DFT results

[Eliashberg theory (on r2SCAN's linear response, with PBEsol's spin-orbit correction)] Ti4TaN3 (space group R-3m), spin-orbit: if heavy: intrinsic coherence length ξ0 = 985 nm, electron–phonon coupling constant times mean square phonon energy (r2SCAN, including any spin–orbit correction) = 542 meV²